Computed values

r2SCAN+D3(BJ) gives Ga1 In3 Se2 Te2 (space group #6) an electron band mass of 0.13 m0.
HSE06 predicts that Ba4 Cl1 I1 N2 (space group #12) (remark: doubtful) has an electron band mass of 0.56 m0.
rVV10 gives a nanosheet of Br6 Mn1 V2 (space group #12) (2-layer slab) (remark: not the ground state) an electron band mass of 1.49 m0.
r2SCAN predicts that Ga3Al2BAs6 (space group Cm) has an electron band mass of 0.11 m0.
PBEsol gives Co1 H6 Rb3 (space group #225) an electron band mass of 0.69 m0.
r2SCAN+rVV10 predicts that Br4 Cd2 I4 Pb1 Sn1 (space group #2) has an electron band mass of 0.60 m0.
GLLB-SC predicts that SrMg5Se5S (space group Cm) has an electron band mass of 0.21 m0.
optB88-vdW predicts that RhPoBr (space group C2/m) has an electron band mass of 0.34 m0.
r2SCAN gives Cs6K4CuAgSb4 (space group P2/m) an electron band mass of 0.22 m0.
PBEsol predicts that Al6 As4 P1 Sb1 (space group #8) (remark: doubtful) has an electron band mass of 0.32 m0.
vdW-DF3-opt1 gives Cd1 Se2 Te2 Zn3 (space group #160) an electron band mass of 0.06 m0.
PBEsol gives F3 In1 Tl1 (space group #139) an electron band mass of 0.76 m0.
r2SCAN+SOC predicts that Cs2KRhCl6 (space group Fm-3m) has an electron band mass of 0.98 m0.
LDA gives HfS2 (space group R-3m) an electron band mass of 0.51 m0.
HSE06 predicts that Ga4 Mg1 Se6 Te2 Zn1 (space group #5) has an electron band mass of 0.18 m0.
HSE06 predicts that H6 K2 Li1 Rh1 (space group #225) has an electron band mass of 0.60 m0.